formula & symmetry & case & functional & Debye temperature from elastic constants [K] \\
\hline
MoWIrPt5 & Amm2, #38 & 1 + 1 superlattice & PET-OMat-S (machine-learned potential) & 301.6 \\
MnRhCoGa & F-43m & - & r2SCAN meta-GGA & 439.4 \\
LaPtGe2 & Cmcm, #63 & - & SevenNet-l3i5 (machine-learned potential) & 197.1 \\
Cd3MgSe2S2 & R3m, #160 & 2 + 2 superlattice & DFT (PBEsol) & 211.0 \\